Relaxed structures from a DFT study of Ni on Si's site at the C core of the Frank partial of vacancy type in SiC (P63mc)

They can include metastable forms and reference structures, such as a clean host or a free molecule. Learned potentials proposed many of the starting structures, and made any amorphous part.

The defect in the dipole's cell (C360NiSi359, charge +2), relaxed in r2SCAN:
720
Lattice="15.9459 -19.0004 0.0069 16.0182 19.0004 0.1043 0 0 12.3107" pbc="T T T"
C 15.936 -9.072 0.032
Si 19.475 -8.435 0.049
C 21.255 -9 0.051
C 14.193 -6.484 0.051
C 19.481 -6.548 0.072
Si 15.982 -5.928 0.069
Si 21.236 -5.866 0.074
C 16.024 -4.056 0.105
C 21.251 -4 0.094
C 10.689 -3.705 0.074
Si 17.791 -3.437 0.11
Si 12.524 -3.318 0.107
C 17.861 -1.563 0.149
C 9.07 2.855 0.09
Si 10.768 3.765 0.139
Si 21.25 3.988 0.145
Si 16.037 4.062 0.148
C 10.705 5.617 0.107
Si 7.126 5.742 0.06
C 21.277 5.849 0.106
C 16.013 5.934 0.12
Si 12.473 6.389 0.113
Si 17.775 6.572 0.113
C 7.132 7.646 0.061
C 12.474 8.262 0.093
C 17.771 8.464 0.09
Si 10.666 8.689 0.082
Si 15.996 9.083 0.089
C 10.665 10.567 0.063
C 12.604 -1.471 0.19
Si 16.123 -0.93 0.159
Si 21.355 -0.914 0.15
C 16.112 0.935 0.189
Si 14.38 1.562 0.198
Si 19.537 1.551 0.22
C 14.294 3.419 0.155
C 19.492 3.421 0.154
Si 10.881 -0.796 0.252
C 21.273 0.915 0.303
C 10.944 0.996 0.258
Ni 8.999 0.916 0.421
Si 6.341 0.302 1.314
C 25.259 0.459 1.347
C 7.984 -3.356 1.427
C 2.635 -2.899 1.449
Si 4.46 -2.32 1.429
C 4.521 -0.354 1.368
Si 0.791 0.327 1.431
C 16.788 -16.752 1.473
C 18.622 -14.2 1.522
C 13.235 -14.037 1.502
Si 15.031 -13.486 1.515
Si 20.406 -13.516 1.547
C 15.043 -11.569 1.544
C 9.732 -11.1 1.52
Si 13.287 -10.823 1.537
C 7.944 -8.393 1.503
Si 11.515 -8.152 1.54
C 6.158 -5.689 1.482
Si 7.963 -5.264 1.469
Si 24.226 -1.103 1.539
C 30.9 -0.304 1.541
Si 27.186 0.532 1.48
C 6.366 2.281 1.492
Si 2.662 2.883 1.474
C 20.404 -11.592 1.572
Si 18.608 -10.995 1.562
C 18.6 -9.097 1.581
C 13.266 -8.928 1.555
C 23.927 -8.749 1.598
Si 16.831 -8.456 1.577
Si 22.12 -8.306 1.595
C 16.843 -6.566 1.603
C 22.118 -6.439 1.61
C 11.517 -6.264 1.558
Si 18.611 -5.937 1.613
Si 13.337 -5.828 1.589
Si 23.866 -5.71 1.6
C 18.642 -4.064 1.641
C 13.384 -3.97 1.632
C 23.843 -3.89 1.598
Si 15.175 -3.413 1.646
Si 20.394 -3.405 1.641
Si 9.792 -3.049 1.621
Si 25.496 -2.974 1.592
C 29.113 -2.93 1.567
C 27.367 2.521 1.564
Si 29.187 3.027 1.577
Si 8.081 3.269 1.616
Si 23.878 3.798 1.577
C 8.05 5.192 1.596
C 23.934 5.645 1.589
Si 25.755 6 1.603
Si 9.792 6.105 1.636
Si 20.417 6.505 1.643
C 9.802 7.983 1.622
Si 7.987 8.376 1.6
C 15.127 8.428 1.632
C 20.419 8.388 1.622
Si 23.995 8.715 1.61
Si 13.335 8.95 1.628
Si 18.657 9.074 1.624
C 13.322 10.847 1.606
C 18.642 10.974 1.606
Si 11.513 11.304 1.6
Si 22.198 11.398 1.605
Si 16.859 11.634 1.604
C 11.498 13.218 1.589
C 16.844 13.558 1.584
Si 13.219 14.092 1.581
Si 18.638 14.169 1.58
Si 14.973 16.757 1.557
C 15.248 -1.546 1.688
C 20.484 -1.544 1.682
Si 13.523 -0.901 1.714
Si 18.726 -0.936 1.691
C 13.525 0.938 1.733
C 18.689 0.928 1.748
Si 16.954 1.566 1.725
C 11.685 3.348 1.703
C 16.895 3.441 1.691
C 22.093 3.358 1.689
Si 13.422 4.005 1.692
Si 18.644 4.056 1.688
C 13.378 5.851 1.658
C 18.642 5.931 1.656
Si 15.134 6.544 1.655
C 9.814 -1.181 1.847
Si 11.785 1.541 1.781
Si 22.166 1.512 1.88
C 8.668 -0.265 2.289
C 7.266 -0.652 2.652
Si 24.48 1.274 2.833
Si 7.138 -2.598 2.929
Si 3.557 0.314 2.94
C 14.044 -16.691 3.007
Si 15.872 -16.095 3.017
C 15.916 -14.172 3.049
Si 12.383 -13.298 3.046
Si 8.848 -7.865 3.043
C 8.834 -5.963 3.023
Si 5.297 -4.98 3.015
C 5.321 -3.036 2.981
C 1.725 -0.325 2.961
C 28.063 -0.269 3.042
C 3.591 2.239 3.006
Si 5.397 2.921 3.038
Si 17.712 -13.553 3.064
C 17.719 -11.636 3.094
C 12.386 -11.384 3.072
Si 15.942 -10.968 3.088
Si 21.268 -10.888 3.118
Si 10.639 -10.574 3.062
C 15.936 -9.072 3.109
C 21.256 -9.002 3.129
C 10.602 -8.68 3.072
Si 14.179 -8.364 3.101
Si 19.475 -8.436 3.126
Si 24.8 -8.038 3.139
C 14.193 -6.482 3.125
C 19.481 -6.548 3.149
C 24.8 -6.169 3.138
Si 15.981 -5.928 3.144
Si 10.66 -5.585 3.097
Si 26.522 -5.264 3.134
C 10.704 -3.708 3.148
Si 22.99 -3.316 3.136
C 26.494 -3.335 3.128
Si 28.159 -2.331 3.101
C 23.152 -1.42 3.11
Si 29.961 0.358 3.076
C 24.699 3.092 3.095
Si 26.544 3.324 3.113
C 5.39 4.867 3.077
C 26.603 5.246 3.137
Si 7.128 5.735 3.132
Si 23.076 6.325 3.14
C 7.135 7.641 3.132
C 23.078 8.2 3.147
C 10.665 10.566 3.141
C 21.302 10.839 3.146
C 15.976 10.984 3.147
Si 14.177 11.557 3.142
Si 19.533 11.575 3.144
C 14.149 13.497 3.123
C 19.519 13.495 3.124
Si 15.929 14.188 3.12
C 15.907 16.119 3.099
Si 17.727 16.747 3.09
Si 21.236 -5.865 3.152
C 16.023 -4.055 3.178
C 21.251 -4 3.171
Si 17.791 -3.437 3.185
Si 12.545 -3.338 3.18
C 17.859 -1.563 3.222
Si 16.12 -0.932 3.23
Si 21.355 -0.914 3.227
C 8.992 2.885 3.201
C 14.294 3.415 3.233
C 19.492 3.421 3.231
Si 10.749 3.776 3.228
Si 21.25 3.987 3.223
Si 16.037 4.061 3.226
C 10.693 5.619 3.19
C 21.277 5.849 3.184
C 16.013 5.932 3.198
Si 12.468 6.388 3.192
Si 17.774 6.572 3.192
C 12.472 8.261 3.171
C 17.77 8.464 3.168
Si 10.664 8.688 3.161
Si 21.321 8.947 3.158
Si 15.995 9.081 3.167
C 12.667 -1.507 3.254
Si 10.977 -0.857 3.338
C 11.024 0.924 3.349
C 16.106 0.932 3.258
Si 14.373 1.558 3.269
Si 19.537 1.551 3.296
C 21.273 0.915 3.38
Si 9.234 1.078 3.47
Si 6.291 0.244 4.342
C 4.479 -0.364 4.45
C 25.259 0.459 4.425
Si 7.969 -5.254 4.547
C 7.997 -3.345 4.493
C 2.623 -2.906 4.529
Si 4.442 -2.325 4.51
Si 0.785 0.326 4.511
C 16.785 -16.752 4.551
C 18.621 -14.2 4.599
C 13.235 -14.037 4.58
Si 15.032 -13.487 4.593
Si 20.406 -13.514 4.625
C 15.044 -11.569 4.622
C 20.405 -11.59 4.65
C 9.732 -11.1 4.597
Si 18.608 -10.995 4.639
Si 13.287 -10.823 4.615
C 13.267 -8.928 4.633
C 7.945 -8.393 4.582
Si 11.516 -8.152 4.618
C 11.519 -6.265 4.636
C 6.162 -5.686 4.559
C 29.112 -2.931 4.645
Si 24.225 -1.103 4.617
C 30.896 -0.305 4.618
Si 27.186 0.532 4.558
C 6.346 2.28 4.559
C 27.367 2.52 4.642
Si 2.658 2.884 4.554
Si 14.971 16.755 4.635
C 18.599 -9.097 4.659
C 23.925 -8.749 4.675
Si 16.83 -8.456 4.655
Si 22.119 -8.305 4.673
C 16.842 -6.566 4.68
C 22.117 -6.438 4.688
Si 18.61 -5.937 4.69
Si 13.34 -5.833 4.669
Si 23.865 -5.71 4.678
C 18.642 -4.063 4.718
C 13.392 -3.98 4.713
C 23.843 -3.89 4.675
Si 15.181 -3.418 4.725
Si 20.394 -3.405 4.718
Si 9.815 -3.031 4.693
Si 25.496 -2.975 4.67
Si 29.188 3.027 4.655
Si 8.032 3.321 4.713
Si 23.878 3.798 4.655
C 8.031 5.219 4.692
C 23.934 5.645 4.667
C 13.374 5.846 4.736
C 18.642 5.93 4.734
Si 25.755 6 4.68
Si 9.782 6.11 4.72
Si 15.132 6.541 4.733
Si 20.417 6.504 4.721
C 9.8 7.986 4.703
Si 7.985 8.376 4.678
C 15.126 8.426 4.71
C 20.418 8.387 4.701
Si 23.995 8.715 4.688
Si 13.334 8.949 4.706
Si 18.656 9.073 4.704
C 13.321 10.846 4.684
C 18.641 10.972 4.687
Si 11.512 11.304 4.678
Si 22.2 11.4 4.683
Si 16.858 11.632 4.683
C 11.497 13.217 4.666
C 16.84 13.555 4.663
Si 13.218 14.091 4.659
Si 18.633 14.165 4.659
C 15.265 -1.552 4.768
C 20.483 -1.544 4.758
Si 13.545 -0.912 4.797
Si 18.725 -0.937 4.766
C 13.554 0.929 4.82
C 18.687 0.927 4.822
Si 16.952 1.563 4.799
C 11.68 3.326 4.774
C 16.895 3.439 4.767
C 22.093 3.357 4.766
Si 13.417 3.998 4.767
Si 18.644 4.055 4.765
C 9.944 -1.191 4.895
Si 11.823 1.516 4.871
Si 22.165 1.512 4.958
C 8.77 -0.127 5.128
C 7.335 -0.59 5.632
Si 24.479 1.273 5.911
Si 7.179 -2.54 5.981
C 1.715 -0.325 6.042
Si 3.544 0.309 6.015
C 14.044 -16.691 6.086
Si 15.872 -16.096 6.097
C 15.916 -14.172 6.127
Si 17.712 -13.553 6.143
Si 12.383 -13.298 6.124
C 12.386 -11.383 6.15
Si 10.639 -10.573 6.139
Si 8.849 -7.861 6.121
C 8.834 -5.958 6.101
Si 5.31 -4.961 6.09
C 5.346 -3.007 6.052
C 28.063 -0.269 6.12
C 3.584 2.238 6.084
Si 5.392 2.917 6.11
C 17.72 -11.637 6.172
Si 15.943 -10.968 6.166
Si 21.265 -10.882 6.198
C 15.936 -9.072 6.187
C 21.252 -8.997 6.207
C 10.602 -8.679 6.15
Si 14.179 -8.366 6.179
Si 19.473 -8.433 6.204
Si 24.799 -8.039 6.217
C 14.194 -6.486 6.205
C 19.479 -6.546 6.227
C 24.8 -6.169 6.215
Si 15.982 -5.929 6.223
Si 21.235 -5.865 6.229
Si 10.662 -5.581 6.176
Si 26.522 -5.265 6.212
C 21.25 -3.999 6.249
C 10.707 -3.712 6.226
Si 22.989 -3.316 6.214
C 26.494 -3.335 6.206
Si 28.159 -2.331 6.18
C 23.15 -1.42 6.188
Si 29.961 0.357 6.155
C 24.699 3.092 6.173
Si 26.544 3.324 6.191
C 5.385 4.87 6.156
C 26.603 5.247 6.215
Si 7.117 5.754 6.217
Si 23.076 6.325 6.218
C 7.129 7.654 6.216
C 23.078 8.201 6.225
C 12.471 8.259 6.249
C 17.77 8.463 6.247
Si 10.664 8.69 6.238
Si 21.322 8.949 6.235
Si 15.995 9.081 6.245
C 10.665 10.567 6.219
C 21.304 10.841 6.224
C 15.975 10.983 6.225
Si 14.176 11.556 6.22
Si 19.538 11.58 6.221
C 14.148 13.497 6.201
C 19.528 13.504 6.2
Si 15.927 14.188 6.198
C 15.903 16.118 6.178
Si 17.721 16.747 6.17
C 16.026 -4.057 6.258
Si 17.793 -3.438 6.264
Si 12.55 -3.34 6.259
C 17.866 -1.564 6.302
C 12.69 -1.512 6.339
Si 16.13 -0.934 6.311
Si 21.353 -0.915 6.305
C 16.119 0.93 6.34
C 8.987 2.864 6.265
C 14.295 3.412 6.309
C 19.492 3.42 6.308
Si 10.739 3.76 6.3
Si 21.25 3.987 6.301
Si 16.037 4.059 6.303
C 10.691 5.611 6.265
C 21.277 5.848 6.261
C 16.012 5.931 6.275
Si 12.465 6.385 6.269
Si 17.774 6.571 6.269
Si 10.989 -0.873 6.4
C 11.036 0.916 6.433
Si 19.534 1.55 6.374
Si 14.389 1.555 6.35
C 21.27 0.915 6.457
Si 9.225 1.034 6.543
Si 6.318 0.26 7.399
C 4.489 -0.355 7.513
C 25.259 0.459 7.502
C 16.786 -16.752 7.631
C 6.166 -5.679 7.635
Si 7.97 -5.238 7.62
C 8 -3.324 7.565
C 2.631 -2.901 7.604
Si 4.453 -2.312 7.58
Si 0.788 0.326 7.592
Si 27.187 0.531 7.636
C 6.348 2.289 7.635
Si 2.66 2.882 7.632
C 18.621 -14.2 7.679
C 13.235 -14.037 7.658
Si 15.032 -13.487 7.671
Si 20.405 -13.514 7.704
C 15.044 -11.569 7.699
C 20.404 -11.59 7.729
C 9.732 -11.099 7.675
Si 18.608 -10.994 7.718
Si 13.287 -10.822 7.693
C 18.599 -9.096 7.737
C 13.267 -8.928 7.712
Si 16.83 -8.455 7.733
C 7.946 -8.39 7.659
Si 11.516 -8.151 7.696
C 11.52 -6.266 7.714
Si 13.341 -5.834 7.748
Si 25.496 -2.974 7.748
C 29.112 -2.931 7.724
Si 24.225 -1.103 7.694
C 30.898 -0.305 7.7
C 27.367 2.52 7.72
Si 29.188 3.027 7.734
Si 23.878 3.798 7.733
C 23.934 5.645 7.745
C 11.497 13.218 7.744
C 16.843 13.557 7.74
Si 13.218 14.091 7.737
Si 18.638 14.17 7.734
Si 14.972 16.756 7.714
C 23.925 -8.747 7.755
Si 22.118 -8.305 7.751
C 16.841 -6.565 7.76
C 22.117 -6.438 7.765
Si 18.609 -5.936 7.77
Si 23.865 -5.71 7.755
C 18.641 -4.063 7.798
C 13.395 -3.982 7.793
C 23.843 -3.89 7.753
Si 15.183 -3.418 7.804
Si 20.393 -3.405 7.797
Si 9.816 -3.02 7.766
C 15.275 -1.553 7.85
C 20.483 -1.544 7.839
Si 18.725 -0.938 7.848
Si 8.037 3.319 7.775
C 11.683 3.326 7.846
C 16.896 3.438 7.845
C 22.093 3.357 7.844
Si 13.419 3.999 7.842
Si 18.644 4.055 7.843
C 8.032 5.219 7.766
C 13.376 5.846 7.812
C 18.642 5.93 7.811
Si 25.755 6.001 7.758
Si 9.782 6.11 7.794
Si 15.132 6.542 7.81
Si 20.417 6.505 7.798
C 9.8 7.987 7.778
Si 7.985 8.378 7.758
C 15.126 8.426 7.788
C 20.418 8.388 7.778
Si 23.995 8.717 7.766
Si 13.334 8.949 7.783
Si 18.657 9.075 7.781
C 13.321 10.846 7.762
C 18.643 10.976 7.763
Si 11.512 11.304 7.756
Si 22.202 11.406 7.76
Si 16.859 11.634 7.76
Si 13.558 -0.913 7.872
C 13.567 0.928 7.899
C 18.688 0.927 7.904
Si 11.838 1.516 7.94
Si 16.954 1.563 7.882
C 9.944 -1.182 7.966
Si 22.165 1.512 8.035
C 8.768 -0.084 8.194
C 7.299 -0.558 8.736
Si 24.479 1.273 8.988
C 5.349 -3.004 9.128
Si 7.176 -2.521 9.052
C 1.734 -0.323 9.123
Si 3.575 0.311 9.091
C 14.044 -16.691 9.164
Si 15.873 -16.095 9.175
C 15.916 -14.172 9.206
Si 17.712 -13.553 9.221
Si 12.383 -13.298 9.201
C 12.385 -11.383 9.227
Si 15.943 -10.968 9.244
Si 10.638 -10.572 9.217
C 10.601 -8.677 9.228
Si 8.848 -7.858 9.198
C 8.834 -5.951 9.178
Si 5.312 -4.956 9.165
C 28.063 -0.268 9.199
Si 29.962 0.358 9.234
C 3.595 2.239 9.164
Si 5.402 2.921 9.184
C 5.389 4.87 9.236
Si 17.732 16.75 9.247
C 17.719 -11.636 9.25
Si 21.267 -10.885 9.277
C 15.936 -9.072 9.265
C 21.254 -8.999 9.285
Si 14.179 -8.364 9.259
Si 19.474 -8.434 9.282
Si 24.8 -8.038 9.295
C 14.192 -6.483 9.287
C 19.48 -6.547 9.305
C 24.8 -6.168 9.293
Si 15.981 -5.928 9.303
Si 21.236 -5.865 9.307
Si 10.663 -5.581 9.252
Si 26.522 -5.264 9.29
C 16.023 -4.056 9.341
C 21.25 -4 9.327
C 10.709 -3.708 9.301
Si 17.791 -3.437 9.345
Si 12.553 -3.338 9.335
Si 22.99 -3.316 9.291
C 26.494 -3.335 9.284
Si 28.159 -2.331 9.257
C 23.151 -1.42 9.266
C 9 2.874 9.331
C 24.699 3.092 9.25
Si 26.544 3.324 9.268
C 26.603 5.247 9.293
C 10.695 5.617 9.339
Si 7.123 5.745 9.295
C 21.277 5.849 9.339
Si 23.076 6.325 9.295
Si 12.468 6.388 9.346
Si 17.775 6.572 9.346
C 7.132 7.649 9.297
C 23.078 8.201 9.302
C 12.472 8.261 9.326
C 17.771 8.465 9.324
Si 10.665 8.689 9.315
Si 21.322 8.951 9.312
Si 15.996 9.082 9.322
C 10.665 10.567 9.296
C 21.305 10.844 9.301
C 15.977 10.985 9.302
Si 14.177 11.557 9.297
Si 19.539 11.583 9.298
C 14.15 13.498 9.279
C 19.531 13.507 9.277
Si 15.931 14.19 9.275
C 15.91 16.121 9.256
C 17.862 -1.564 9.385
C 12.695 -1.511 9.414
Si 16.123 -0.933 9.396
Si 21.354 -0.914 9.383
C 16.115 0.931 9.424
Si 14.384 1.558 9.433
C 14.298 3.414 9.385
C 19.492 3.421 9.386
Si 10.75 3.771 9.371
Si 21.25 3.987 9.378
Si 16.039 4.061 9.379
C 16.014 5.933 9.352
Si 11.005 -0.866 9.452
C 11.056 0.919 9.503
C 21.272 0.915 9.535
Si 19.536 1.55 9.453
Si 9.261 1.058 9.586
Si 6.373 0.293 10.476
C 8 -3.318 10.646
C 4.537 -0.352 10.605
C 25.259 0.459 10.58
C 16.789 -16.752 10.708
C 13.235 -14.037 10.735
Si 15.031 -13.486 10.748
C 7.945 -8.39 10.735
C 6.166 -5.677 10.712
Si 7.969 -5.24 10.699
C 2.641 -2.896 10.684
Si 4.469 -2.309 10.659
Si 0.794 0.327 10.667
Si 27.186 0.532 10.714
C 6.369 2.293 10.715
Si 2.664 2.883 10.709
C 18.622 -14.2 10.756
Si 20.407 -13.516 10.782
C 15.043 -11.568 10.777
C 20.405 -11.592 10.807
C 9.732 -11.1 10.752
Si 18.608 -10.995 10.796
Si 13.286 -10.822 10.771
C 18.599 -9.097 10.814
C 13.266 -8.928 10.789
C 23.926 -8.748 10.833
Si 16.83 -8.456 10.811
Si 22.12 -8.305 10.828
Si 11.515 -8.15 10.774
C 16.843 -6.566 10.838
C 22.118 -6.439 10.843
C 11.517 -6.263 10.793
Si 18.61 -5.937 10.847
Si 13.337 -5.828 10.829
Si 23.866 -5.709 10.833
C 23.843 -3.89 10.831
Si 9.817 -3.041 10.838
Si 25.496 -2.974 10.825
C 29.114 -2.93 10.801
Si 24.225 -1.103 10.772
C 30.901 -0.304 10.776
C 27.367 2.521 10.797
Si 29.187 3.027 10.811
Si 23.878 3.798 10.81
C 23.934 5.645 10.822
Si 25.755 6.001 10.835
Si 7.986 8.377 10.836
Si 23.995 8.716 10.842
C 13.322 10.847 10.839
C 18.644 10.978 10.841
Si 11.513 11.304 10.833
Si 22.202 11.406 10.837
Si 16.86 11.636 10.837
C 11.498 13.218 10.822
C 16.846 13.56 10.818
Si 13.219 14.092 10.814
Si 18.642 14.173 10.812
Si 14.974 16.757 10.791
C 18.642 -4.063 10.876
C 13.384 -3.97 10.88
Si 15.175 -3.414 10.886
Si 20.394 -3.405 10.875
C 15.252 -1.547 10.937
C 20.484 -1.544 10.916
Si 18.726 -0.936 10.926
Si 8.067 3.3 10.852
C 11.695 3.345 10.915
C 16.895 3.441 10.924
C 22.093 3.357 10.922
Si 13.427 4.006 10.916
Si 18.644 4.056 10.921
C 8.044 5.21 10.85
C 13.38 5.852 10.889
C 18.642 5.931 10.889
Si 9.791 6.108 10.873
Si 15.135 6.545 10.887
Si 20.417 6.505 10.875
C 9.802 7.985 10.857
C 15.128 8.428 10.865
C 20.419 8.389 10.854
Si 13.335 8.95 10.861
Si 18.658 9.076 10.858
C 9.921 -1.183 11.009
Si 13.527 -0.902 10.959
C 13.545 0.936 10.987
C 18.689 0.928 10.982
Si 11.811 1.54 11.018
Si 16.955 1.565 10.961
C 8.794 -0.164 11.142
Si 22.166 1.512 11.113
C 7.463 -0.513 11.848
Si 24.479 1.274 12.066
C 14.044 -16.69 12.241
Si 5.318 -4.958 12.245
C 5.367 -2.99 12.209
Si 7.21 -2.544 12.167
C 1.737 -0.322 12.198
Si 3.578 0.313 12.165
C 3.599 2.239 12.24
Si 15.873 -16.095 12.251
C 15.916 -14.172 12.283
Si 17.712 -13.553 12.298
Si 12.382 -13.298 12.279
C 17.719 -11.637 12.327
C 12.385 -11.383 12.305
Si 15.942 -10.968 12.321
Si 10.638 -10.573 12.295
C 10.601 -8.679 12.305
Si 14.179 -8.365 12.335
Si 8.847 -7.863 12.275
C 8.83 -5.959 12.255
Si 10.657 -5.584 12.332
Si 28.159 -2.331 12.334
C 23.152 -1.42 12.343
C 28.064 -0.268 12.275
Si 29.962 0.358 12.31
Si 5.407 2.917 12.26
C 24.699 3.092 12.328
Si 26.544 3.324 12.346
C 5.392 4.865 12.314
C 15.91 16.121 12.332
Si 17.732 16.751 12.322
Si 21.268 -10.886 12.353
Si 24.8 -8.038 12.372
C 24.801 -6.169 12.371
Si 26.522 -5.264 12.367
Si 22.99 -3.316 12.369
C 26.494 -3.335 12.361
C 26.603 5.247 12.37
Si 23.076 6.325 12.372
C 23.078 8.201 12.38
Si 21.322 8.949 12.389
C 21.304 10.842 12.377
C 15.977 10.986 12.379
Si 14.177 11.558 12.374
Si 19.54 11.583 12.376
C 14.151 13.499 12.356
C 19.534 13.511 12.356
Si 15.931 14.19 12.352
